Simulation summary

Formula, Space group, Method, Result
ZrTiMoO₆, "Pc, monoclinic", r²SCAN+U, minimum titanium–oxygen bond distance d_min 1.92 Å; minimum molybdenum–oxygen bond distance d_min 2.01 Å; minimum zirconium–oxygen bond distance d_min 2.07 Å
TaPd₄Cu₃, "I4/mmm, tetragonal", r2SCAN meta-GGA, minimum palladium–copper bond distance d_min 2.63 Å; minimum tantalum–palladium bond distance d_min 2.67 Å
Rb₃Ag₂PbCl₉, "P-3m1, trigonal", r²SCAN+rVV10, minimum silver–chlorine bond distance d_min 2.55 Å; minimum lead–chlorine bond distance d_min 2.67 Å; minimum rubidium–chlorine bond distance d_min 3.51 Å
CePaSe₄, "P4/mmm, tetragonal", r²SCAN+rVV10, minimum protactinium–selenium bond distance d_min 2.92 Å; minimum cerium–selenium bond distance d_min 3.02 Å